polar Pca2₁ phase of Hf0.5Zr0.5O2 with 12.5 cat.% Y and 12.5 cat.% Ta, stress-free, one quasi-random Hf12Zr12Y4Ta4O64 cell, single domain, axis 1 the long one and 3 along the polarization as counted from fluorite; HSE (remark: not checked against measurements); piezoelectric tensor element e33: -1.55 C/m2; piezoelectric tensor element e31: -2.42 C/m2; piezoelectric tensor element e32: -1.72 C/m2; piezoelectric tensor element e15: -0.39 C/m2; piezoelectric tensor element e24: 0.60 C/m2
reaction Ni(iPr-dad)2(g) + 2 SiH3N(CH3)2(g) → NiSi2(s) + 4 CH3C(CH2)NH2(g) + 2 CH3NCH2(g) + 2 C2H4(g) + 2 H2(g), iPr-dad: 1,4-diisopropyl-1,4-diazabutadiene; ωB97M-V with measured sublimation enthalpies and rev-vdW-DF2's formation energy of the solid (remark: this method missed its lab check); ΔrH(298 K): 2.57 eV
polar dissociation of an isolated OsO3 molecule to OsO2⁺ and O⁻ by electron impact; r2SCAN-D4//ωB97X-D3(BJ) (remark: not checked against measurements); thermodynamic threshold (T = 0 K): 14.74 eV
gas-phase ligand exchange between Si(CH3)3(N(CH3)2) and AlH3 to give SiH(CH3)2(N(CH3)2) and AlH2(CH3); r2SCAN-D4//ωB97X-D3(BJ) (remark: not checked against measurements); ΔH‡ (298 K, singlet path, vs. separated reactants): 55.2 kJ mol⁻¹
gaseous TaCl4(OSiH3), name: tetrachloro(siloxo)tantalum; ωB97M-V//ωB97X-D3(BJ); ΔE for cation relaxation from the neutral equilibrium structure: -1.15 eV; E(anion, optimized) − E(anion, neutral geometry): -0.34 eV
bare Cu(111), tricarbonyl(trimethylenemethane)ruthenium adsorbed on a full inhibitor layer of hexanethiol (bound by HexSH → C6H13S* + ½ H2; 6.1 per nm²), less one molecule per cell,, 1.48 nm² cell; r2SCAN+rVV10 (remark: not checked against measurements); molecular E_ads, negative for exothermic adsorption: -0.56 eV
HfO2(-111) (monoclinic, hydroxylated, terminal OH 2.3/nm², bridging OH 2.3/nm²), band of the Hf-O stretch of O bonded to C and Hf (mixed with the antisymmetric Hf-O stretch of O bonded to C and two Hf; one mode per cell) at the reacting site after the step O-H* + Hf(OMe)4 → O-Hf(OMe)3* + MeOH, 1.3 nm² cell; GGA-PBEsol (remark: the product may have lower forms); average length of the bonds undergoing the stretching vibration: 1.936 angstrom
TiSi2 [Fddd], randomly placed Si vacancies, 6.2 per 100 lattice sites, or 9% of the Si sites; GGA-PBEsol; typical Ti–Ti nearest-neighbor distance: 3.12 angstrom; typical dNN(Ti→Si): 2.53 angstrom; typical Si–Si nearest-neighbor distance: 2.50 angstrom
amorphous phase of ZrO2, reaction Zr-O + H2 → Zr-H + H-O of one molecule with one Zr-O bond, at one 2.02 Å bond picked as typical, with the attacked Zr bonded to 7 O, and the leaving O to 3 Zr at angles of 107° and 145° to the bond, before the molecule comes; r2SCAN+rVV10 (remark: a learned potential made the glass); Bader charge on Zr at the site of attack: 2.66 e; AIM charge on the departing oxygen atom: -1.30 e
pair of bare W(110) and, as its reference, amorphous SiO2 with 4.1 OH/nm², initial uptake of (cyclopentadienyl)tris(dimethylamido)hafnium after the inhibitor C6H6 (100 Pa; a layer with a one-molecule gap in each cell wherever it stays), precursor at 10 Pa; transition-state theory on r2SCAN+rVV10 (no better than guessing on published processes) (remark: this method missed its lab check on sticking probabilities; first steps on ideal surfaces, not a film's selectivity; one patch of a glass that a learned potential made; the limits are for a further step that takes 1 s or no time; the slab has a lower form; this approach missed its lab check on selectivity; uptake on W(110) is rough); lower bound on the orders of magnitude by which uptake is faster on W(110) than on SiO2 at 250 °C: -2.8; upper limit of log10(R_W(110)/R_SiO2) for uptake at 250 °C: 0.0
near-interface H interstitial in the m-HfO2(001)/a-SiO2 stack, 5.6 Å into the monoclinic HfO2 from interface 2, bonded to 1 O at charge +1, bonded to 3 Hf at charge -1; HSE (remark: one site in one model; its depth differs with its charge; this method missed its lab check); CTL (+1/-1) relative to the m-HfO2 VBM: 3.95 eV; (+1/-1) trap depth below the conduction band of monoclinic HfO2 (EC − ET): 1.73 eV; +1/-1 trap level above the valence band edge of amorphous SiO2: 4.55 eV; separation between the amorphous SiO2 conduction-band edge and the +1/-1 trap level, EC − Et: 2.92 eV
loss of a C atom from CCHC(C)CHCHCC* to the Ru(0001) surface, leaving CCHCHC(C)CHC* + C*; harmonic transition-state theory on optB88-vdW//rev-vdW-DF2 (remark: the same calculation in rev-vdW-DF2 missed its lab check on barriers); log10 of the forward rate constant in s⁻¹ at 200 °C: 3.8; log10 of the forward rate constant in s⁻¹ at 300 °C: 5.5; log10 of the forward rate constant in s⁻¹ at 400 °C: 6.6; log₁₀(k_−1/s⁻¹), reverse step, per site with θ = 1 for each reacting adsorbate, T = 300 °C: 0.6
Hf [P63/mmc], N–vacancy complex, vacancies in equilibrium, under 1 bar of N2, if no compound forms; r²SCAN (remark: not checked against measurements; a site further from the vacancy may bind it more; beyond the dilute limit, so only a formal value); common logarithm of the equilibrium N-to-host atom ratio in solid solution at 100 °C: 13.5; common logarithm of the equilibrium N-to-host atom ratio in solid solution at 400 °C: 5.9; common logarithm of the equilibrium N-to-host atom ratio in solid solution at 800 °C: 2.4
AuNaGe [Imm2], r2SCAN structure, axes a < b < c; PBEsol + Boltzmann transport with a constant relaxation time (remark: the same calculation in r2SCAN missed its lab check on Hall coefficients for a constant mean free path; so anisotropic that a polycrystal's value can lie far from the mean); normal Hall coefficient at 295 K (low field along a, negative for n-type conduction): 3.93 ×10⁻¹⁰ m³/C; 295 K ordinary Hall coeff. (low field, B along b, − for electrons, + for holes): 1.28 ×10⁻¹⁰ m³/C; ordinary part of the weak-field Hall coefficient at 295 K for H//c (RH < 0 if electron-like): 4.35 ×10⁻¹⁰ m³/C; orientation-averaged normal Hall coefficient at 295 K (low field, negative for n-type conduction): 3.19 ×10⁻¹⁰ m³/C
single Ta atom on S-deficient freestanding monolayer GaS, one S atom removed from the top surface, at the transition state for passing through; r2SCAN+rVV10 (remark: the top is a crossing of two electronic states); Δz from the sheet mid-plane (positive upward): -3.93 angstrom; Bader charge on the Ta atom: 0.93 e; m_Hirshfeld(Ta): 2.86 Bohr magnetons; net magnetic moment (spin): 3 Bohr magnetons; shortest tantalum–sulfur distance: 2.49 angstrom; shortest tantalum–gallium distance: 2.79 angstrom
H-covered Si(111), reaction PH3(g) + H* → PH2* + H2(g) (exchange with a surface group; the two bonds swap partners) at a surface Si atom, 1.15 nm² cell; ωB97M-V//r2SCAN+rVV10 (remark: not checked against measurements); adsorption energy of the reactant before it reacts (negative values mean binding): -0.16 eV; reaction energy with both reactants and products at infinite separation: -0.25 eV; reaction energy to the adsorbed product state, referenced to the separated reactants, before desorption: -0.30 eV; desorption energy of the gaseous product: 0.05 eV